{"compound": "CaHfIr", "space_group": "P4/nmm", "method": "vdW-DF-C09", "N(E) within ~0.2 eV of EF [states/eV per atom]": 1.028}
{"compound": "ordered Si0.5Ge0.5", "space_group": "Cmc21", "system": "substitutional Sb on the Ge site (next to 3 Ge and 1 Si), 1/18 substitution", "method": "HSE", "calculated widest gap in the density of states around EF [eV]": 0.698, "calculated E_LUMO − E_HOMO [eV]": 0.000, "measured": "Si0.5Ge0.5 (alloy, amorphous): optical gap = 1.45 eV (film, hydrogenated a-Si,Ge:H, about 50 at.% Ge, glow discharge, Tauc plot)"}
{"compound": "MgBe3Po4", "space_group": "P-43m", "method": "GGA-PBEsol", "remark": "doubtful", "static k value": 10.9}
{"compound": "La2Sn2O7 pyrochlore", "system": "substitutional Ti on the La site, 1/8 substitution", "method": "HISS", "calculated E_LUMO − E_HOMO [eV]": 3.484, "net spin magnetic moment per cell [μ_B]": 1, "largest atomic spin magnetic moment [μ_B]": 0.766}